- cubic Y₃SnSb₄ (yttrium tin antimonide) (Pm3̄m, cubic): PET-OMAD-S (machine-learned potential) Voigt–Reuss–Hill shear modulus 24.87 GPa, Young's modulus E in the Hill approximation 65.17 GPa, highest zone-center phonon frequency of the computed cell 165.2 1/cm, polycrystalline Poisson's ratio ν (Hill average) 0.310, isotropic aggregate V_P 3.811 km s⁻¹, S-wave velocity of the polycrystalline material 1.999 km s⁻¹
- orthorhombic Li₂CaI₄ (lithium calcium iodide) (Cmmm, orthorhombic): PET-OMAD-S+D3(BJ) (machine-learned potential) Voigt–Reuss–Hill shear modulus 12.49 GPa, Young's modulus E in the Hill approximation 31.56 GPa, polycrystalline Poisson's ratio ν (Hill average) 0.264, isotropic aggregate V_P 2.907 km s⁻¹, S-wave velocity of the polycrystalline material 1.646 km s⁻¹, Debye temperature Θ_D from the average sound velocity 177.6 K
- rhombohedral Cu₃AsSeS₃ (R3m, rhombohedral): PET-OMat-S (machine-learned potential) Voigt–Reuss–Hill shear modulus 23.16 GPa, Young's modulus E in the Hill approximation 62.63 GPa, highest zone-center phonon frequency of the computed cell 299.8 1/cm, mixing energy relative to Cu₃AsS₄ and Cu₃AsSe₄ in the P4̄3m structure 5.496 meV/atom, polycrystalline Poisson's ratio ν (Hill average) 0.352, isotropic aggregate V_P 4.647 km s⁻¹
- Sr2LaTaSe6 (R-3): PET-OMat-S (machine-learned potential) Voigt–Reuss–Hill shear modulus 19.26 GPa, Young's modulus E in the Hill approximation 50.94 GPa, elastic constant C11 81.41 GPa, elastic constant C12 42.07 GPa, elastic constant C13 34.37 GPa, elastic constant C33 56.29 GPa
- MgPbPAs (I212121): PBEsol Voigt–Reuss–Hill shear modulus 19.66 GPa, Young's modulus E in the Hill approximation 51.97 GPa, polycrystalline Poisson's ratio ν (Hill average) 0.321, isotropic aggregate V_P 3.833 km s⁻¹, S-wave velocity of the polycrystalline material 1.966 km s⁻¹, Debye temperature Θ_D from the average sound velocity 217.1 K
- cubic ordered Mg₀.₅Zn₀.₅InF₃ (Fm3̄m, cubic): PET-MAD-S 1.6 (machine-learned potential) Voigt–Reuss–Hill shear modulus 32.80 GPa, Young's modulus E in the Hill approximation 86.52 GPa, elastic constant C11 119.7 GPa, elastic constant C12 59.55 GPa, elastic constant C44 34.76 GPa, polycrystalline Poisson's ratio ν (Hill average) 0.319
- orthorhombic Nb-Ni-Ir-Pt compound NbNiIrPt (Pmmm, orthorhombic): PET-OMat-S (machine-learned potential) Voigt–Reuss–Hill shear modulus 114.1 GPa, Young's modulus E in the Hill approximation 297.3 GPa, polycrystalline Poisson's ratio ν (Hill average) 0.303, isotropic aggregate V_P 5.137 km s⁻¹, S-wave velocity of the polycrystalline material 2.732 km s⁻¹, Debye temperature Θ_D from the average sound velocity 371.6 K
- tetragonal Cs₂SiClBr₅ (I4mm, tetragonal): PET-OMAD-S+D3(BJ) (machine-learned potential) Voigt–Reuss–Hill shear modulus 9.45 GPa, Young's modulus E in the Hill approximation 23.73 GPa, elastic constant C11 31.03 GPa, elastic constant C12 5.61 GPa, elastic constant C13 11.80 GPa, elastic constant C33 25.04 GPa
- HfTaV2C4 (Cmmm): SevenNet-l3i5 (machine-learned potential) Voigt–Reuss–Hill shear modulus 153.9 GPa, Young's modulus E in the Hill approximation 389.7 GPa, polycrystalline Poisson's ratio ν (Hill average) 0.266, isotropic aggregate V_P 6.980 km s⁻¹, S-wave velocity of the polycrystalline material 3.943 km s⁻¹, Debye temperature Θ_D from the average sound velocity 592.9 K
- monoclinic PbSr₂SiCl₂ (C2/c, monoclinic): PET-MAD-S 1.6 (machine-learned potential) Voigt–Reuss–Hill shear modulus 11.75 GPa, Young's modulus E in the Hill approximation 30.90 GPa, highest zone-center phonon frequency of the computed cell 337.2 1/cm, polycrystalline Poisson's ratio ν (Hill average) 0.315, isotropic aggregate V_P 3.202 km s⁻¹, S-wave velocity of the polycrystalline material 1.663 km s⁻¹
- monoclinic ordered WSi₀.₅Ge₁.₅ (C2, monoclinic): MACE-MPA-0 (machine-learned potential) Voigt–Reuss–Hill shear modulus 103.8 GPa, Young's modulus E in the Hill approximation 269.0 GPa, polycrystalline Poisson's ratio ν (Hill average) 0.295, isotropic aggregate V_P 5.565 km s⁻¹, S-wave velocity of the polycrystalline material 2.999 km s⁻¹, Debye temperature Θ_D from the average sound velocity 406.8 K
- Al3BNP3 (Cm): MACE-MPA-0 (machine-learned potential) Voigt–Reuss–Hill shear modulus 40.10 GPa, Young's modulus E in the Hill approximation 103.9 GPa, polycrystalline Poisson's ratio ν (Hill average) 0.296, isotropic aggregate V_P 7.281 km s⁻¹, S-wave velocity of the polycrystalline material 3.922 km s⁻¹, Debye temperature Θ_D from the average sound velocity 519.3 K
- rhombohedral Y₂NiGeO₆ (R3̄, rhombohedral): PET-OMat-S (machine-learned potential) Voigt–Reuss–Hill shear modulus 53.52 GPa, Young's modulus E in the Hill approximation 141.2 GPa, elastic constant C11 263.7 GPa, elastic constant C12 139.9 GPa, elastic constant C13 56.72 GPa, elastic constant C33 183.7 GPa
- monoclinic ordered CsNaCdTe₁.₅Se₀.₅ (C2, monoclinic): PET-OMAD-S (machine-learned potential) Voigt–Reuss–Hill shear modulus 9.07 GPa, Young's modulus E in the Hill approximation 23.14 GPa, polycrystalline Poisson's ratio ν (Hill average) 0.276, isotropic aggregate V_P 2.443 km s⁻¹, S-wave velocity of the polycrystalline material 1.358 km s⁻¹, Debye temperature Θ_D from the average sound velocity 139.4 K
- tetragonal ScHfTaO₆ (scandium hafnium tantalum oxide) (P4₂nm, tetragonal): MACE-MPA-0+D3(BJ) (machine-learned potential) Voigt–Reuss–Hill shear modulus 96.66 GPa, Young's modulus E in the Hill approximation 251.2 GPa, elastic constant C11 261.4 GPa, elastic constant C12 187.7 GPa, elastic constant C13 140.8 GPa, elastic constant C33 441.0 GPa
- monoclinic ordered CaGa₂Se₁.₅S₂.₅ (Pm, monoclinic): PBEsol Voigt–Reuss–Hill shear modulus 24.40 GPa, Young's modulus E in the Hill approximation 61.13 GPa, highest zone-center phonon frequency of the computed cell 382.1 1/cm, mixing energy relative to CaGa₂S₄ and CaGa₂Se₄ in the Cccm structure 5.772 meV/atom, polycrystalline Poisson's ratio ν (Hill average) 0.253, isotropic aggregate V_P 4.303 km s⁻¹